Calculated properties

| crystal | case | theory | remark | IP_vert [eV] | adiabatic ionization potential [eV] | vertical EA [eV] | electron affinity (adiabatic) [eV] | vertical detachment energy of the anion [eV] |
|---|---|---|---|---|---|---|---|---|
| gaseous MoCl2(OMe) | name: dichloro(methoxo)molybdenum | r2SCAN-D4//ωB97X-D3(BJ) | not checked against measurements | 8.41 | 7.81 | 0.91 | 1.57 | 2.52 |